BaMoO4 (I41/amd) by PET-OMat-S (machine-learned potential) -> shear modulus (Hill average) 13.34 GPa, Young's modulus (Hill average) 36.67 GPa, elastic constant C11 84.47 GPa, elastic constant C12 16.45 GPa, elastic constant C13 30.75 GPa, elastic constant C33 125.1 GPa
Sc2SnSb (R-3m, #166) by PBEsol -> formation energy -0.73 eV per atom
TiNbN2 (I41/amd) by r2SCAN -> volume 10.1 Å³ per atom
Si3CGe2 (I-4m2, #119), -3.6% axial strain in the [110] direction by GFN1-xTB (tight binding) -> lowest optical phonon at the zone centre (negative if imaginary) 82.30 cm⁻¹
SrHfPt (P4/nmm) by r2SCAN -> resistivity from phonons at 300 K (in the basal plane) 23.25 μΩ cm, resistivity from phonons at 300 K (along c) 171.5 μΩ cm, electron-phonon coupling constant λ 0.330, electrons' mean free path at 300 K 6.393 nm
SrCa2TeSe2 (Cm, #8) by PBEsol (remark: doubtful: it relaxed to a cell whose proportions differ from the given one's by over 8%) -> bulk modulus 45 GPa
Tl4IrO4 (C2/m) by PBEsol -> bulk modulus 23 GPa
MgAl2HfO6 (R3, #146) by AM05 -> computed smallest direct gap 5.202 eV